[WC] tetragonal LaZn3Al in I4mm: heat of formation = -0.3 eV per atom
[GGA-PBEsol] Ba5YN6 in C2/m: heat of formation = -0.3 eV per atom